Simulation summary

RuAl [Pm-3m], Ca migration by the vacancy mechanism, on Ru's site, paired with a vacancy of Ru, rich limits set by the pure elements or spontaneous vacancies, ignoring other compounds | DFT-r2SCAN (remark: this method missed its lab check; an upper bound; diffusion in real samples may be far faster) | Ru-rich activation energy for diffusion via equilibrium vacancies: 3.63 eV | Al-rich activation energy for diffusion via equilibrium vacancies: 2.20 eV
α-cristobalite SiO2(101) with a single-silanol surface concentration of 4.9 × 10¹⁴ cm⁻², reaction Al-O-H* + GaMe3 → Al-O-GaMe2* + CH4 (next cycle's ligand exchange; following O-H* + AlMe3 → O-AlMe2* + CH4 and then O-AlMe2* + H2O → O-AlMe(OH)* + CH4 and then O-AlMe(OH)* + H2O → O-Al(OH)2* + CH4; the grafted Al is bonded to one O and one OH of the surface), lateral cell size 1.63 nm² | HSE06-D3(BJ)//r2SCAN+rVV10 (remark: the reference surface relaxed to a lower form; the starting fragment isn't quite the equation's) | computed thin-slab band gap including surface states before the reaction: 7.18 eV | position of the slab's highest filled level on the vacuum scale prior to the reaction step: -8.50 eV | E_LUMO − E_vac of the slab before reaction: -1.32 eV | computed transition-state bandgap of the thin slab with surface states included: 6.13 eV | computed post-reaction bandgap of the thin slab with surface states included and any volatile product desorbed: 6.29 eV | energy of the slab's highest occupied state with respect to vacuum after reaction and desorption of any gaseous byproduct: -7.36 eV
NiCl adsorbed on Ni/Si-terminated NiSi(111) precovered with 7.8 Ni per nm², 1.16 nm² cell | rev-vdW-DF2 (remark: this method missed its lab check on clean surfaces) | formation energy, ΔE_form, using solid Ni, HCl gas and H2 gas as references: -1.61 eV | adsorption energy penalty vs. the clean surface (positive = weaker binding): 0.30 eV
amorphous InGaZnO4, O atom (neighbours Zn at 1.88 Å (which has 4 O), Ga at 1.89 Å (5 O), Ga at 1.96 Å (5 O); 2.8 Å from the defect) at interstitial H (charge -1; as H on metal; nearest metals Zn at 1.6 Å, In at 1.9 Å, Zn at 2.5 Å, Ga at 3.5 Å and Ga at 3.5 Å) | DFT-r2SCAN (remark: such values missed their lab check; a learned potential made the glass; usually not the lowest form at this charge) | oxygen-17 quadrupolar coupling C_Q: 4.74 MHz | electric-field-gradient (EFG) asymmetry η: 0.25
ordered GeSe0.25S0.75 [P-1], Si_{Se} center, ordered phase of the alloy | DFT-HSE06 | Si–S nearest-neighbour bond length for charge +4: 2.19 Å | displacement of Si from the lattice site in charge state +4: 2.26 Å | Si–S nearest-neighbour bond length for charge +2: 2.24 Å | displacement of Si from the lattice site in charge state +2: 1.10 Å | Si–S nearest-neighbour bond length for charge +1: 2.26 Å | displacement of Si from the lattice site in charge state +1: 1.04 Å
wurtzite AlN [P6_3mc], Os_{Al} center, charge +2, spin 1/2, about Cs symmetry, nucleus: N with 1 Os at 1.94 Å and 3 Al at 1.94 to 1.95 Å, 1.94 Å from the atom with the most spin | DFT-HSE06 (remark: the sign means little, as η is near 1) | ¹⁴N nuclear quadrupole coupling constant: -2.35 MHz | EFG asymmetry (V_xx − V_yy)/V_zz: 0.97
amorphous In-Ga oxide (In:Ga = 1:1), O atom (neighbours Ga at 2.00 Å (which has 6 O), Ga at 2.01 Å (5 O), In at 2.09 Å (4 O), In at 2.36 Å (6 O)), defect-free, quenched sample 6, 1 eV broadening, energy scale calibrated to ZnO's measured peak | r2SCAN with a full core hole (remark: not checked against measurements; a learned potential made the glass) | peak absorption cross section at the oxygen K edge (1st peak out of 2): 1.00 Mb | peak absorption cross section at the oxygen K edge (2nd peak out of 2): 1.00 Mb
Si [Fd-3m], He interstitial at the Lomer dislocation, Burgers vector 1/2⟨110⟩, line along ⟨110⟩, glide plane (001), core structure: 5/7 ring, one defect per 15.4 Å of line | HSE06 on r2SCAN geometries (remark: the same calculation in r2SCAN missed its lab check; the crystal between the cell's cores is strongly sheared) | dislocation binding energy of the defect with charge 0, positive if attractive: 0.66 eV
Sc in place of one Si atom 1.9 Å below the Si-terminated NbSi2(10-12) surface | BEEF-vdW on rescaled rev-vdW-DF2 geometries (remark: the same calculation in rev-vdW-DF2 missed its lab check on pure metals) | formation energy of substitutional Sc on the Si site (referenced to the elemental solids): 1.50 eV | segregation energy relative to the equivalent site 4.1 Å below the surface (negative if this site is favored): 0.21 eV
amorphous gallium zinc oxide with an atomic Ga:Zn ratio of 5:1, O atom (bonded to 3 Ga at 1.80 to 2.05 Å), defect-free, melt-quenched sample 3 | DFT-r2SCAN (remark: such values missed their lab check; a learned potential made the glass) | oxygen-17 quadrupolar coupling C_Q: 4.63 MHz | electric-field-gradient (EFG) asymmetry η: 0.49
amorphous hydrogenated silicon carbide (a-SiC:H) containing 42 at.% hydrogen (Si40C44H60 model), reaction Si-CH3 + H2S → Si-SH + CH4 of one molecule with one Si-CH3 bond, at a representative 1.89 Å Si–C bond, with the attacked Si coordinated by 4 C, and the leaving C by 3 H and 1 Si at 111°, 111° and 112° to that bond | r2SCAN+rVV10 (remark: this method missed its lab check on reaction energies; the glass is a bond-switching model) | reaction energy (relative to the gas-phase molecule and pristine glass, by-product in the gas phase, negative if exothermic): -0.89 eV
Nb3Al intermetallic [Pm-3n], free-standing (100) slab, 1.24 nm thick,, 9-atomic-layer film, mixed Al–Nb termination at each surface | PBEsol on rescaled r2SCAN geometries (remark: not checked against measurements) | formation energy per atom relative to the bulk compound at 0 K (chemical potential of excess atoms taken from aluminum metal): 0.365 eV/atom | 0 K surface excess energy per nominal area with a metallic Al reservoir for off-stoichiometric atoms: 2.08 J/m2
(2×2) phase of fcc-site O on Ir(111) at 1/4 ML coverage, S atom (bonded to 4 F, and to Ir of the surface) of intact adsorbed SF4, surface concentration Γ = 0.98 nm⁻² | r2SCAN+rVV10 (remark: at best metastable, as a reacted form is lower) | shortest S–F bond: 1.57 Å | length of the longest sulfur–fluorine bond: 1.65 Å | S–Ir bond length to the surface: 2.23 Å | height h above the top non-H atom of the adsorbate-free slab: 1.2 Å
4H-SiC [P6_3mc], P_{Si}-F_{i} associate, 4H polytype, charge state 0, point group Cs | HSE06 at r2SCAN's lattice (remark: further local modes may be missing) | average P–C bond length over 4 bonds to the defect P: 1.833 Å | average F–Si bond length over 3 bonds to the defect F: 1.871 Å
reaction Al(iPr-amd)(CH3)2* → Al(iPr-amd)(CH3)* + CH3* on Co(0001), iPr-amd: N,N'-diisopropylacetamidinate | harmonic transition-state theory on RPBE//rev-vdW-DF2 (remark: no saddle, as the path falls straight to the products) | lg(k_rev/s⁻¹) at 300 °C, site-normalised, unit coverages: -4.2 | log10 of the reactive sticking coefficient at 300 °C: -29.5
cubic BN (F-43m) doped with Ge on 6.25% of the N sites (5.3×10²¹ cm⁻³), periodic doping, neutral charge state, lattice vectors held at pristine r2SCAN values, -43m symmetry at the dopant, SOC off | LAK on r2SCAN geometries (remark: not checked against measurements; another form is close in energy, and other methods may prefer it; its carriers are neither clearly free nor bound; the valence band edge is ill-defined) | doping-induced shift of the lowest level of the split valence band edge (majority spin): -0.784 eV | spectral weight w of the lowest-lying sublevel of the majority-spin valence-band edge: 59 % | ΔE_VBM (doped − undoped, 2nd-lowest sublevel, maj. spin): 2.083 eV | VBM spectral weight in the second lowest of its split levels (majority spin): 34 %
gas-phase ion-pair formation e⁻ + PtF(acac) → Pt(acac)⁺ + F⁻ + e⁻, acac: acetylacetonato | r2SCAN-D4//ωB97X-D3(BJ) (remark: not checked against measurements) | thermochemical threshold at 0 K: 8.21 eV
single layer of SnS-type SiGeSeTe with Si and Se in the upper sublayer and Ge and Te in the lower sublayer, relaxed from a polar initial structure | DFT-r2SCAN (remark: not checked against measurements; the polarization's branch is taken from another method; another form is lower than the polar one) | 2D in-plane polarisation: 537 pC/m | cation effective charge over the full polar displacement: 4.6 e
sapphire (Al2O3), Hf_{Al}-Zn_{Al} associate, charge +1, spin 1/2, about C1 symmetry, nucleus: Al with 6 O at 1.83 to 1.99 Å, 1.95 Å from the atom with the most spin | DFT-HSE06 (remark: HSE06, which gave the structure, may spread the hole too far; the isotropic part lacks core polarization) | ²⁷Al isotropic hyperfine coupling constant: -13.5 MHz | axial part b of the aluminum-27 hyperfine interaction (A∥ = A_iso + 2b): 0.72 MHz
a 3-atom Co cluster on β-Si3N4(0001) with 6.0 Si-H and 6.0 NH per nm², lowest form found, including any reaction with the surface | rev-vdW-DF2 (remark: the same calculation in r2SCAN+rVV10 missed its lab check; it reacts with the surface, and a lower structure may well be missing) | cluster binding energy per atom vs. separated adatoms on the surface (positive = bound): 1.23 eV | energy per atom relative to the bulk metal: 1.83 eV | E_bind per atom, free-atom reference (positive = stable): 3.34 eV
molybdenum silicide MoSi2 [I4/mmm], O_{i} center, most favorable position, O surrounded by 2 Si and 2 Mo atoms | DFT-r2SCAN (remark: rough, from a coarse k-mesh) | defect relaxation volume: 10.5 Å^3
hafnium oxide HfO2 [Pca2_1], F_{O}-F_{O} associate, charge -1, spin 1/2, on the O site with 3 Hf at a mean 2.10 Å and the O site with 4 Hf at a mean 2.18 Å, about C1 symmetry, nucleus: Hf with 6 O at 2.13 to 2.23 Å and 1 F at 2.30 Å, 3.31 Å from the atom with the most spin | PBEsol on HSE06 geometries (remark: this charge is never the stable one; the electron may be partly the host's own) | site spin magnetisation (Voronoi-cell integration): 0.088 electrons
amorphous In-Ga oxide (In:Ga = 2:1), In atom (bonded to 5 O; 3.51 Å from the defect) at two interstitial H from a split H2 (charge 0; as one H on metal and a hydroxyl; the metals nearest to either H are In at 1.8 Å, Ga at 2.6 Å, In at 2.7 Å, In at 2.7 Å and In at 2.8 Å) | DFT-r2SCAN (remark: such values missed their lab check, which had only other elements; a learned potential made the glass) | nuclear quadrupole interaction constant C_Q(¹¹⁵In): 202 MHz | electric-field-gradient (EFG) asymmetry η: 0.56
amorphous 3:2:1 indium-gallium-zinc oxide, O atom (bonded to 3 In and 1 Zn at 1.95 to 2.22 Å), defect-free, melt-quenched sample 8 | HSE06 on r2SCAN geometries (remark: such values missed their lab check; a learned potential made the glass) | oxygen-17 quadrupolar coupling C_Q: 2.17 MHz
Cl-covered Ge(001)-2×1, reaction AsH3(g) + Cl* → AsH2* + HCl(g) (exchange with a surface group; the two bonds swap partners) at a surface Sn atom next to Ge, lateral cell area of 2.56 nm² | RPBE//r2SCAN+rVV10 (remark: not checked against measurements) | activation energy with respect to the adsorbed reactant: 1.07 eV | apparent barrier referenced to separated reactants: 1.46 eV | activation energy of the reverse reaction starting from the adsorbed products: 0.81 eV | overall activation energy, largest rise from any state to a later one, with desorption included: 1.46 eV
bond cleavage in Si2H6* giving SiH3SiH2* + H* on Si-terminated C54-TiSi2(111) after preadsorption of 15.4 F atoms nm⁻², lateral cell area: 1.36 nm² | rev-vdW-DF2 (remark: this method missed its lab check on clean surfaces' barriers; the layer has a lower arrangement that the search missed; the surface itself rearranges; counts from the reactant's rearranged layer; the top may be too high, as its layer is in a higher form than the reactant's; may include a further rebuilding of the surface) | transition-state energy referenced to the vapour-phase reactant: 1.27 eV
threefold-coordinated Si atom bonded to two N and one O, close to the Si2N2O/Si(001) interface, 3.4 Å into the amorphous Si2N2O from interface 2, total charge 0, reaction: Si• + H2 → Si-H + H | r2SCAN+rVV10 (remark: one path at one site in one model; not checked against measurements) | E(separated products) − E(separated reactants): 0.96 eV
SiH3Cl* → SiH2Cl* + H* step on Co/Si-terminated CoSi(100) carrying 3.2 preadsorbed N,N'-dimethylacetamidinate (Me-amd) ligands per nm², 1.56 nm² cell, Me-amd: N,N'-dimethylacetamidinate | r2SCAN+rVV10//rev-vdW-DF2 (remark: the same calculation in rev-vdW-DF2 missed its lab check on clean surfaces' barriers; the layer rearranges into a lower form than its reference; the layer has a lower arrangement that the search missed; the surface itself rearranges; the layer rearranges into a higher form than its reference, and a lower one may exist; the slab's lower magnetic state isn't used) | reverse activation barrier from the separately adsorbed products: 0.85 eV
amorphous Al2O3 sandwiched between TiN(001) electrodes with 5.2 additional O atoms/nm², Ti atom (bonded to 5 O at 1.75 to 2.18 Å and 1 N at 2.06 Å; bonded to the added O; 1.9 Å into the amorphous Al2O3 from the electrode's outer plane) at interstitial O (1.7 Å into the amorphous Al2O3 from the electrode's outer plane) in a stack | LAK ΔSCF on r2SCAN geometries (remark: atoms' shifts narrowly missed their lab check; one small model of the interface; the stack has a lower, rebuilt form; includes a wider rearrangement of the stack; atoms move off their sites; a final state screened by an electron from the metal, up to 1 eV under the poorly screened one) | Ti 2p3/2 BE (vs. E_F, calibrated to one measured line): 456.31 eV | Ti 2p core-electron binding energy (CEBE) minus its mean inside the electrode without the defect: 1.39 eV
adsorbate-free Pd(111), surface Pd atom (bonded to 9 Pd, and to Mo of the adsorbate; 0.1 Å above the adsorbate-free surface's top heavy atom) beside intact adsorbed MoO2Cl2, surface concentration Γ = 0.95 nm⁻² | RPBE ΔSCF on r2SCAN+rVV10 geometries (remark: its lab check passed, but had no case like this; at best metastable, as a reacted form is lower) | Pd 3d5/2 binding energy (referenced to the Fermi level, calibrated to one measured line): 335.68 eV | ΔE_B(Pd 3d5/2) relative to the substrate line: 0.59 eV
non-crystalline Ta2O5 with 4.7 surface OH per nm², reaction O-Ti(OiPr)3* + H2O → O-Ti(OH)(OiPr)2* + iPrOH (co-reactant's ligand exchange; following O-H* + Ti(OiPr)4 → O-Ti(OiPr)3* + iPrOH; the grafted Ti is bonded to two O and one OH of the surface), lateral cell area of 1.27 nm² | r2SCAN+rVV10 (remark: this method missed its lab check on barriers; one patch of a glass that a learned potential made; the barrier may be largely the molecule's release from another site) | activation energy with respect to the adsorbed reactant: 0.92 eV | apparent barrier referenced to separated reactants: 0.18 eV | activation energy of the reverse reaction starting from the adsorbed products: 0.04 eV
tungsten silicide WSi2 [I4/mmm], H_{i} center, in equilibrium with H2 at 1 bar, compound phases excluded | RPBE on rescaled r2SCAN geometries (remark: not checked against measurements) | common logarithm of the equilibrium H-to-host atom ratio in solid solution at 100 °C: -24.3 | common logarithm of the equilibrium H-to-host atom ratio in solid solution at 400 °C: -15.0 | common logarithm of the equilibrium H-to-host atom ratio in solid solution at 800 °C: -10.7